Calculated properties

At the transition-state theory on r2SCAN+rVV10 level, the reaction Si-O + HBr → Si-Br + H-O of one molecule with one Si-O bond in amorphous Si40O70 (SiOₓ, x = 1.75) (a single 1.64 Å bond, picked for its low product energy, between the attacked Si (bound to 4 O) and the leaving O (bound to 2 Si, bond angle 128°)) (remark: not checked against measurements; the glass is a bond-switching model; other bonds change too; may be several orders of magnitude too high; a higher saddle may lie on the way; no tunnelling or back reaction) shows a log10 of the rate constant in s⁻¹ (once the molecule is beside the bond, 25 °C) of -32.5 and a log10 of the rate per bond in s⁻¹ (in equilibrium with the gas at 1 bar, 25 °C) of -38.3. According to rev-vdW-DF2 + harmonic transition-state theory, diffusion of subsurface O toward the Al-terminated NiAl(100) surface (1.5 O atoms/nm², from the most stable subsurface site within 2.15 Å of the surface to the most stable surface site) (remark: not checked against measurements; run without spin, though it may be magnetic) has a log10 of the rate constant in s⁻¹ (200 °C) of 6.9, a log10 of the rate constant in s⁻¹ (300 °C) of 8.0 and a log10 of the rate constant in s⁻¹ (400 °C) of 8.8. At the r2SCAN+rVV10 + harmonic transition-state theory on rescaled rev-vdW-DF2 geometries and vibrations level, N outdiffusion at Ru(10-15) (stepped surface) (1.0 N/nm², most stable site at 2.15–4.3 Å depth → most stable site at depth ≤ 2.15 Å) (remark: the same calculation in rev-vdW-DF2 missed its lab check) shows a log10 of the rate constant in s⁻¹ (200 °C) of 0.9, a log10 of the rate constant in s⁻¹ (300 °C) of 3.0 and a log10 of the rate constant in s⁻¹ (400 °C) of 4.4. According to rev-vdW-DF2 + harmonic transition-state theory, near-surface F diffusion into the Si-terminated IrSi(011) slab (a, b, c labelled so that b < a < c, most weakly bound adatom of the F layer at 5.1 atoms per square nanometre (4 per cell), all other adatoms left adsorbed, from the lowest-energy site on the surface to the lowest-energy site no deeper than 2.15 Å) (remark: not checked against measurements; a lower route may have been missed) has a log10 of the rate constant in s⁻¹ (200 °C) of -45.7, a log10 of the rate constant in s⁻¹ (300 °C) of -35.6 and a log10 of the rate constant in s⁻¹ (400 °C) of -28.5. At the RPBE + harmonic transition-state theory on rescaled rev-vdW-DF2 geometries and vibrations level, diffusion of subsurface N toward the Sc-terminated ScSi(010) surface (axes c < a < b, 1.7 N atoms/nm², from its most stable site 2.15 to 4.3 Å deep to that up to 2.15 Å deep) (remark: not checked against measurements; run without spin, though it may be magnetic) shows a log10 of the rate constant in s⁻¹ (200 °C) of 2.7, a log10 of the rate constant in s⁻¹ (300 °C) of 4.5 and a log10 of the rate constant in s⁻¹ (400 °C) of 5.7. According to r2SCAN+rVV10 + harmonic transition-state theory on rescaled rev-vdW-DF2 geometries and vibrations, C diffusing outward at the Mo(111) surface (1.9 C/nm², most stable site at 2.15–4.3 Å depth → most stable site at depth ≤ 2.15 Å) (remark: the same calculation in rev-vdW-DF2 missed its lab check) has a log10 of the rate constant in s⁻¹ (200 °C) of -5.2, a log10 of the rate constant in s⁻¹ (300 °C) of -2.0 and a log10 of the rate constant in s⁻¹ (400 °C) of 0.3. According to BEEF-vdW + harmonic transition-state theory on rescaled rev-vdW-DF2 geometries and vibrations, O diffusion from a deeper to a shallower site at Al/Ru-terminated RuAl(110) (initial state: most stable site 2.15–4.3 Å deep, final state: most stable subsurface site down to 2.15 Å, moving atom: the most weakly adsorbed of 8 O per cell (10.5 nm⁻²), others remain adsorbed) (remark: not checked against measurements) has a log10 of the rate constant in s⁻¹ (200 °C) of 3.2, a log10 of the rate constant in s⁻¹ (300 °C) of 4.9 and a log10 of the rate constant in s⁻¹ (400 °C) of 6.1. According to RPBE + harmonic transition-state theory on rescaled rev-vdW-DF2 geometries and vibrations, outward N diffusion at the Mo/Si-terminated (110) facet of tetragonal MoSi2 (initial state: most stable site 2.15–4.3 Å deep, final state: most stable subsurface site down to 2.15 Å, moving atom: the most weakly adsorbed of 3 N per cell (5.6 nm⁻²), others remain adsorbed) (remark: not checked against measurements) has a log10 of the rate constant in s⁻¹ (200 °C) of 7.1, a log10 of the rate constant in s⁻¹ (300 °C) of 8.1 and a log10 of the rate constant in s⁻¹ (400 °C) of 8.9. According to rev-vdW-DF2 + harmonic transition-state theory, outward diffusion of N at the Si/Ti-terminated Ti5Si3(0001) surface (the most weakly bound atom of an adsorbed layer of 4.2 N atoms/nm² (2 per cell), with the others left on the surface, from its most stable site up to 2.15 Å deep to that on the surface) (remark: not checked against measurements; a whole plane shifted sideways, so it may depend on the slab's size; a lower route may have been missed; rough, as the saddle is mainly a motion of other atoms) has a log10 of the rate constant in s⁻¹ (200 °C) of -19.1, a log10 of the rate constant in s⁻¹ (300 °C) of -13.5 and a log10 of the rate constant in s⁻¹ (400 °C) of -9.5. At the BEEF-vdW + harmonic transition-state theory on rescaled rev-vdW-DF2 geometries and vibrations level, migration of the F atom deeper into Ir at its (111) surface (the most weakly bound atom of an adsorbed layer of 5.2 F atoms/nm² (3 per cell), with the others left on the surface, from its most stable site on the surface to that 2.15 to 4.3 Å deep) (remark: not checked against measurements; metastable, as a structure with another adatom moved lies lower; rough, as the saddle is mainly a motion of other atoms; the saddle leads to a state with a displaced host atom; the saddle leads to a state with another adatom moved) shows a log10 of the rate constant in s⁻¹ (200 °C) of -56.2, a log10 of the rate constant in s⁻¹ (300 °C) of -44.3 and a log10 of the rate constant in s⁻¹ (400 °C) of -35.8. At the RPBE + harmonic transition-state theory on rescaled rev-vdW-DF2 geometries and vibrations level, out-diffusion of O at the C54-TiSi2(131) surface terminated by both Si and Ti (axes a < b < c, the most weakly bound atom of an adsorbed layer of 5.4 O atoms/nm² (4 per cell), with the others left on the surface, from its most stable site up to 2.15 Å deep to that on the surface) (remark: not checked against measurements; metastable, as a structure with another adatom moved lies lower; a lower route may have been missed; the saddle leads to a state with another adatom moved) shows a log10 of the rate constant in s⁻¹ (200 °C) of 12.4, a log10 of the rate constant in s⁻¹ (300 °C) of 12.5 and a log10 of the rate constant in s⁻¹ (400 °C) of 12.6.